First-principles data

B3LYP-D4/C-PCM run on second transition state in the aqueous cleavage of the B-F bond of [B(OH)2F-F]⁻ by acid hydrolysis with H3O⁺, 3 further explicit waters, etchant at 1 mol/L, dissociative path; at this point: B-O forms finished: interatomic distance r(B-F) for the bond to the departing group = 4.840 Å, imaginary-mode frequency ν_i (magnitude) = 162 cm⁻¹, forming B–O bond distance = 2.094 Å, entering group–reaction centre–leaving group angle = 61 °
ωB97X-D3(BJ) run on gaseous BF(NH3)⁺, doublet, cation of: amminefluoroboron finished: B–F distance = 1.278 Å, B–N distance = 1.570 Å, ∠F–B–N = 116 °
ωB97X-D3(BJ) run on gaseous BFI2⁻, doublet, anion of: fluorodiiodoborane finished: B–F distance = 1.359 Å, distance from the boron centre to a ligand iodine atom = 2.286 Å, ∠F–B–I = 111 °, I–B–I angle = 111 °
ωB97X-D3(BJ) run on intermediate formed when WF6 undergoes gas-phase ligand exchange with BCl3 to yield WClF5 and BCl2F, S = 0, new bonds formed and old bonds not yet broken finished: d(B–F) for the bond formed by the reaction = 1.48 Å, bond order (Mayer) of the B–F bond formed on going from reactants to products = 0.74
PBE0-D3(BJ) run on gaseous BF3 finished: d_B-F (central atom-ligand bond) = 1.311 Å, q(B) of the central atom, IAO = 1.07 e, q_Bader(B), central atom = 2.48 e
B3LYP-D4/C-PCM run on transition state in the aqueous cleavage of the B-F bond of [BF3-F]⁻ by acid hydrolysis with H3O⁺, 3 further explicit waters, etchant at 1 mol/L, direct path with no adduct; at this point: B-O forms, B-F breaks and 2 H transfers finished: interatomic distance r(B-F) for the bond to the departing group = 2.304 Å, imaginary-mode frequency ν_i (magnitude) = 135 cm⁻¹, forming B–O bond distance = 2.532 Å, entering group–reaction centre–leaving group angle = 174 °
PBE0-D3(BJ) run on gaseous BF3(NH3) finished: d_B-F (central atom-ligand bond) = 1.369 Å, d_B-N (central atom-ligand bond) = 1.670 Å, q(B) of the central atom, IAO = 0.90 e, q_Bader(B), central atom = 2.45 e
B3LYP-D4/C-PCM run on second transition state in the aqueous cleavage of the B-F bond of [B(OH)2F-F]⁻ by water (helped by HF), 3 further explicit waters, etchant at 1 mol/L, dissociative path; at this point: B-O forms and H transfer finished: interatomic distance r(B-F) for the bond to the departing group = 3.481 Å, imaginary-mode frequency ν_i (magnitude) = 194 cm⁻¹, forming B–O bond distance = 2.050 Å, entering group–reaction centre–leaving group angle = 88 °
ωB97X-D3(BJ) run on association complex formed by RhF6 and BH3 in the gas phase before they exchange ligands to yield RhHF5 and BH2F, S = 3/2 finished: d(B–F) for the bond formed by the reaction = 1.40 Å, bond order (Mayer) of the B–F bond formed on going from reactants to products = 0.80
ωB97X-D3(BJ) run on gaseous BF3(NCMe)⁻, doublet, anion of: (acetonitrile)trifluoroboron finished: distance from the boron centre to a ligand fluorine atom = 1.411 Å, B–N distance = 1.561 Å, minimum F-B-F angle = 109 °, θ_max(F–B–F) = 110 °, smallest angle between B–F and B–N bonds at the same B atom = 108 °, θ_max(F–B–N) = 112 °
ωB97X-D3(BJ) run on activated complex through which NbF5 and BCl3 exchange ligands in the gas phase to form NbClF4 and BCl2F, along the singlet reaction coordinate finished: forming B–F bond length = 1.98 Å, MBO(B···F) for the bond being formed = 0.27
ωB97X-D3(BJ) run on activated complex through which WOF4 and BH3 exchange ligands in the gas phase to form WH(O)F3 and BH2F, elementary reaction 2 of 2 in the spin-singlet route finished: d(B–F) for the bond formed by the reaction = 1.35 Å, bond order (Mayer) of the B–F bond formed on going from reactants to products = 1.02
ωB97X-D3(BJ) run on activated complex through which WF6 and BCl3 exchange ligands in the gas phase to form WClF5 and BCl2F, elementary reaction 1 of 2 in the spin-singlet route finished: d(B–F) for the bond formed by the reaction = 1.92 Å, bond order (Mayer) of the B–F bond formed on going from reactants to products = 0.30
ωB97X-D3(BJ) run on gaseous BF(OH)2, name: fluorodihydroxyborane finished: B–F distance = 1.340 Å, shortest central atom–ligand distance d(B–O) = 1.357 Å, longest B–O distance from the central atom to a ligand = 1.367 Å, smallest angle between B–F and B–O bonds at the same B atom = 118 °, θ_max(F–B–O) = 120 °, O–B–O angle = 122 °
PBE0-D3(BJ) run on gaseous [BFCl2]2 finished: d_B-F (central atom-ligand bond) = 1.309 Å, d_B-Cl (central atom-ligand bond) = 1.744 Å, q(B) of the central atom, IAO = 0.46 e, q_Bader(B), central atom = 2.23 e, distance between the two central atoms = 3.791 Å
ωB97X-D3(BJ) run on intermediate formed when WF6 undergoes gas-phase ligand exchange with BH3 to yield WHF5 and BH2F, S = 0, new bonds formed and old bonds not yet broken finished: d(B–F) for the bond formed by the reaction = 1.49 Å, bond order (Mayer) of the B–F bond formed on going from reactants to products = 0.65
B3LYP-D4/C-PCM run on the first transition state in the aqueous cleavage of the B-F bond of [B(OH)F2-F]⁻ by acid hydrolysis with H3O⁺, 3 further explicit waters, etchant at 1 mol/L, dissociative path; at this point: B-F breaks and H transfer finished: interatomic distance r(B-F) for the bond to the departing group = 2.143 Å, imaginary-mode frequency ν_i (magnitude) = 167 cm⁻¹
ωB97X-D3(BJ) run on intermediate formed when TaF5 undergoes gas-phase ligand exchange with BH3 to yield TaHF4 and BH2F, S = 0, new bonds formed and old bonds not yet broken finished: d(B–F) for the bond formed by the reaction = 1.56 Å, bond order (Mayer) of the B–F bond formed on going from reactants to products = 0.57